formula; system; theory; remark; result
amorphous indium gallium zinc oxide with an atomic ratio of In:Ga:Zn = 2:2:1; O atom (bonded to 2 In and 1 Ga at 1.85 to 2.26 Å), defect-free, melt-quenched sample 4; LAK on r2SCAN geometries; "such values missed their lab check; a learned potential made the glass"; ¹⁷O NMR quadrupolar coupling parameter C_Q 4.65 MHz
H-covered Si(001)-2×1; reaction SiHSiH3(g) + H* → SiH2(SiH3)* (insertion in a surface bond) at a surface Ge atom next to Ge, 2.36 nm² cell; rev-vdW-DF2//r2SCAN+rVV10; "not checked against measurements; a structure isn't fully relaxed"; overall reaction energy, from the separated reactants to the product -2.91 eV
organosilicate glass (SiCOH) with two methyl groups to three Si (modelled as Si27C18O45H54); reaction Si-O + HF → Si-F + H-O of one molecule with one Si-O bond, at one 1.64 Å bond picked for a low product, with the attacked Si bonded to 3 O and 1 C, and the leaving O to 2 Si at an angle of 134° to the bond; transition-state theory on r2SCAN+rVV10; "not checked against measurements; the glass is a bond-switching model; may be several orders of magnitude too high; no tunnelling or back reaction"; "intrinsic rate constant at 25 °C with the molecule in place at the bond (log10 of the value in s⁻¹) -6.4; log10 of the reaction rate per bond in s⁻¹ at 25 °C, in equilibrium with the gas at 1 bar -7.2"
an isolated pair of neutral Ag and Ba atoms; lowest electronic state found; scalar-relativistic r2SCAN; -; "highest occupied molecular orbital energy at a separation of 1.4 Å -2.54 eV; highest occupied molecular orbital energy at a separation of 1.5 Å -2.51 eV; highest occupied molecular orbital energy at a separation of 1.6 Å -2.46 eV; highest occupied molecular orbital energy at a separation of 1.8 Å -2.32 eV; highest occupied molecular orbital energy at a separation of 2 Å -2.79 eV; highest occupied molecular orbital energy at a separation of 2.2 Å -2.82 eV"